Simulation summary

At the DFT-PBE level, Nb4TaC3N2 (Amm2, No. 38) shows an average distance from C to its 6 nearest neighbors of 2.253 angstrom.